We ran r2SCAN+rVV10 on ordered NiGe₀.₅Si₀.₅(100) (P2₁, No. 4) (9.3 Å thick layer) and found that its near-Fermi-level density of states (DOS, window half-width ≈ 0.2 eV) is 0.378 states/eV per atom.
We ran revPBE on SnSi₂Ge₃ (P3m1, No. 156) (remark: doubtful) and found that its near-Fermi-level density of states (DOS, window half-width ≈ 0.2 eV) is 0.027 states/eV per atom.
We ran DFT (LDA) on Fe₂CoAu(110) (Pmmm, No. 47) (8.7 Å thick layer) and found that its near-Fermi-level density of states (DOS, window half-width ≈ 0.2 eV) is 1.062 states/eV per atom and its largest local magnetic moment (spin contribution) is 2.737 Bohr magnetons.
We ran DFT (LDA) on Fe₃CoB₂(110) (Fmm2, No. 42) (7.2 Å thick layer) and found that its near-Fermi-level density of states (DOS, window half-width ≈ 0.2 eV) is 0.852 states/eV per atom, its degree of spin polarisation around EF is -34.37 % and its largest local magnetic moment (spin contribution) is 2.515 Bohr magnetons.
We ran vdW-DF-cx on the (11-20) surface of NiFe (P-6m2) (8.8 Å film) and found that its near-Fermi-level density of states (DOS, window half-width ≈ 0.2 eV) is 1.027 states/eV per atom, its degree of spin polarisation around EF is -60.65 % and its largest local magnetic moment (spin contribution) is 3.110 Bohr magnetons.
We ran DFT-PBEsol on NiCuSi(110) (F-43m, No. 216) (9.5 Å thick layer) and found that its near-Fermi-level density of states (DOS, window half-width ≈ 0.2 eV) is 0.473 states/eV per atom.
When a (0001) film of Mg3Sn (about 13 Å thick, with Cd for the outermost Mg) is calculated with DFT-PBEsol, the near-Fermi-level density of states (DOS, window half-width ≈ 0.2 eV) is 0.335 states/eV per atom.
We ran PBEsol+D3(BJ) on Cu3Ti-type Cu₃Sn and found that its near-Fermi-level density of states (DOS, window half-width ≈ 0.2 eV) is 0.265 states/eV per atom.
When In₂Ga(001) (I4/mmm, No. 139) (18.9 Å thick layer) is calculated with r2SCAN+D3(BJ), the near-Fermi-level density of states (DOS, window half-width ≈ 0.2 eV) is 0.381 states/eV per atom.
When Ca₂Au₂Pb (P4/mbm, No. 127) is calculated with DFT (LDA) (remark: doubtful), the near-Fermi-level density of states (DOS, window half-width ≈ 0.2 eV) is 0.402 states/eV per atom.
When a slab model of the (101) surface of TiSb₂ (thickness ≈ 11 Å, Al substituted for the outermost Sb) is calculated with DFT (LDA), the near-Fermi-level density of states (DOS, window half-width ≈ 0.2 eV) is 0.599 states/eV per atom.
We ran DFT-r2SCAN on the (100) surface of D022 VAl3 (I4/mmm) (5.6 Å film) and found that its near-Fermi-level density of states (DOS, window half-width ≈ 0.2 eV) is 0.530 states/eV per atom, its degree of spin polarisation around EF is -31.10 % and its largest local magnetic moment (spin contribution) is 1.679 Bohr magnetons.
We ran r2SCAN+rVV10 on HfGe₂ (Cmcm, No. 63) and found that its near-Fermi-level density of states (DOS, window half-width ≈ 0.2 eV) is 0.264 states/eV per atom.
We ran DFT (LDA) on a slab model of the (0001) surface of Pb₃Sn (≈11-Å-thick layer) and found that its near-Fermi-level density of states (DOS, window half-width ≈ 0.2 eV) is 0.556 states/eV per atom.
When ordered CdS₀.₅Se₀.₅ (P4/mmm, No. 123) is calculated with RPBE (remark: doubtful), the near-Fermi-level density of states (DOS, window half-width ≈ 0.2 eV) is 0.061 states/eV per atom.
When CoNiGeSi (P21) is calculated with DFT (LDA), the near-Fermi-level density of states (DOS, window half-width ≈ 0.2 eV) is 0.480 states/eV per atom.